Computed values

According to r2SCAN+rVV10, an unsupported (0001) film of hexagonal (P-3m1) La2O3, 6 cation layers thick (indexed on a 3.9 × 3.9 × 6.1 Å cell, 2×2 cell, bare, doped with 1 Hf for La and 1 N for O per 53 Å² cell, dopants in the second cation layer) (remark: this method missed its lab check) has a segregation energy from the film's middle (negative if favorable) of -0.303 eV per Hf.